crystal  case  method  remark  result
Si-N bond breaking by H2O (aqueous, Si3N4 cluster model SiF3-N(SiH3)2)  pure water, 3 explicit water molecules added, via the associative pathway  r²SCAN-D4/SMD//B3LYP-D4  this method missed its lab check; the change with temperature is unreliable; ωB97M-V's Si-N barriers are far below those from measured etch rates  log10 of the Eyring rate per bond in s⁻¹ (80 °C, in pure water) 6.9; log10 of the Eyring rate per bond in s⁻¹ (160 °C, in pure water) 6.9
aqueous Si-O scission with HF as the etching species (Si(OSiH3)(OH)2-OSiH3 cluster for SiO2)  1 further explicit water, etchant at 1 mol/L, associative path  ωB97M-V/C-PCM//B3LYP-D4  this method missed its lab check; the change with temperature is unreliable  log10 of the Eyring rate per bond in s⁻¹ (80 °C, 1 mol/L of etchant) -1.3